Simulation summary

IrScLiSb (#216) was studied in BLYP, where its orientationally averaged effective hole mass (harmonic average) equals 0.313 mₑ. Within TM, SrBaTe2 (#166) is found to have an orientationally averaged effective hole mass (harmonic average) of 0.400 mₑ.